Calculated properties

Compound	Symmetry	Method	Enthalpy of formation [eV atom⁻¹]	experimental value
CaCO3	Pnma	DFT (PBEsol)	-2.35	formation enthalpy = -2.502 eV/atom (BaCO3 type, 298 K)